DFT results

[DFT (r2SCAN)] Be8GeSi2As2Se7 (P-4m2), temperature: 300: lattice thermal conductivity along c at 300 K by the Boltzmann equation in r2SCAN = 39.70 W/(m K), rise in the lattice thermal conductivity in r2SCAN at 300 K with one isotope of each element = 57.4 %
[hybrid DFT (HSE06)] GaRu4TaTiGe (P4/mmm): magnetic moment = 0.00 μB/atom
[r²SCAN+rVV10] BiY2Te2 (P4/nmm): formation energy = -1.37 eV/atom
[DFT (r2SCAN)] CuHo2KO4 (P-3m1): bulk modulus = 105 GPa
[DFT (r2SCAN)] calcium iridate(121) slab (Pnma): work function = 5.07 eV
[Boltzmann equation in PET-MAD, on a structure that the potential relaxed and DFT didn't] Cu2GeO4 (I41/amd), temperature: 300: share of the lattice thermal conductivity that is tunnelling between modes at 300 K by the Boltzmann equation in a learned potential = 3.60 %, share of the heat-carrying phonons' scattering that is by four-phonon collisions at 300 K by the Boltzmann equation in a learned potential = 7.4 %, free path beyond which half of the heat is carried at 300 K by the Boltzmann equation in a learned potential = 44.5 nm, lattice thermal conductivity along a at 300 K by the Boltzmann equation in a learned potential = 18.56 W/(m K), lattice thermal conductivity along b at 300 K by the Boltzmann equation in a learned potential = 18.56 W/(m K), lattice thermal conductivity along c at 300 K by the Boltzmann equation in a learned potential = 4.38 W/(m K)
[DFT (r2SCAN)] Ga2ZnIr2RuGe2 (Pnna): bulk modulus = 177 GPa
[r²SCAN+rVV10] lead difluoride(211) slab (Fm-3m): surface energy = 0.46 J/m2
[DFT (r2SCAN)] Bi2Ni2Hf2KSb (P3m1): formation energy = -0.52 eV/atom
[r²SCAN+U] MoS2O4 (P4/nmm): computed band gap = 0.25 eV
[rev-vdW-DF2] MoHfS2 (R3m): density = 7.34 g/cm³, energy above competing phases = 465 meV/atom, states at Fermi level = 0.24 per eV per atom
[DFT (r2SCAN)] GaHg2CuS4 (I-4): lattice thermal conductivity along a at 300 K by the Boltzmann equation in r2SCAN = 0.93 W/(m K), lattice thermal conductivity along b at 300 K by the Boltzmann equation in r2SCAN = 0.93 W/(m K), lattice thermal conductivity along c at 300 K by the Boltzmann equation in r2SCAN = 0.91 W/(m K), free path beyond which half of the heat is carried at 300 K by the Boltzmann equation in r2SCAN = 27.5 nm, mean lattice thermal conductivity with one isotope of each element at 300 K by the Boltzmann equation in r2SCAN = 0.93 W/(m K), share of the heat-carrying phonons' scattering that is by four-phonon collisions at 300 K by the Boltzmann equation in r2SCAN = 35.6 %
[r²SCAN+rVV10] Be3Te5 (P4_2/nnm): bulk modulus = 33 GPa
[DFT (r2SCAN)] RhCoZnO4(001) slab (Imma), no spin: surface energy = 1.72 J/m2
[r²SCAN+rVV10] Ag4Pd4Au2Po4Te7 (P-3m1): density = 9.58 g/cm³, energy above competing phases = 126 meV/atom, cohesive energy = 3.20 eV/atom, states at Fermi level = 0.46 per eV per atom
[r²SCAN with independent particles and HSE06's gap, where absorption reaches 1 per μm] InLa3SiTe7 (P6_3) (remark: by direct transitions alone, 0.25 eV above the indirect gap): photon energy at which absorption reaches 1 per μm = 0.93 eV
[r²SCAN+rVV10] WTiMgLiO6 (R3): shear modulus = 101 GPa, Young's modulus = 253 GPa
[DFT (r2SCAN)] Sn2Co3Ge (P6/mmm): largest atomic moment = 1.15 μB, magnetisation = 0.00 T, size of the spin polarisation at Fermi level = 0.00 %, lead of parallel spins over the best other order = -45 meV per magnetic atom
[DFT (r2SCAN)] Zr5N4 (I4/m): shear modulus = 114 GPa, Young's modulus = 291 GPa
[DFT (r2SCAN)] Si3Te2O12 (R-3): bulk modulus = 73 GPa
[DFT (r2SCAN)] Pd3PtZn4 (I4/mmm): width of the hyperbolic range of photon energy = 0.00 eV, chroma C* = 7, lightness L* = 80, redness a* = 0.00, yellowness b* = 7, least plasma energy over polarisations = 6.08 eV
[r²SCAN+rVV10] CdPbSiSe4 (Fdd2): density = 5.86 g/cm³, energy above competing phases = 8 meV/atom, cohesive energy = 3.49 eV/atom
[DFT (r2SCAN)] Al2Tc2HfSc3 (Pn-3m): magnetic moment = 0.00 μB/atom
[Boltzmann equation in r²SCAN+rVV10] Hg4As3P5 (P1): share of the lattice thermal conductivity that is tunnelling between modes at 300 K by the Boltzmann equation in r2SCAN = 4.32 %, ratio of the best direction's lattice thermal conductivity to the worst's at 300 K by the Boltzmann equation in r2SCAN = 1.36, lattice thermal conductivity in its worst direction at 300 K by the Boltzmann equation in r2SCAN = 1.13 W/(m K), mean width of the phonons, as a share of their frequency, at 300 K by the Boltzmann equation in r2SCAN = 1.48 %, mean lattice thermal conductivity at 300 K by the Boltzmann equation in r2SCAN = 1.29 W/(m K)